| Crystal | Space group | Case | Functional | Remark | A_iso(⁶⁹Ga) [MHz] | ⁶⁹Ga anisotropic hyperfine parameter b (A∥ = a + 2b) [MHz] |
|---|---|---|---|---|---|---|
| wurtzite GaN | P63mc | Cd on Ga's site next to Sc on Ga's site, charge 0, spin 1/2, about Cs symmetry, nucleus: Ga with 4 N at 1.89 to 1.96 Å, 3.92 Å from the atom with the most spin, mean of 2 alike | PBEsol on HSE06 geometries | the isotropic part lacks core polarization | -10.1 | -0.55 |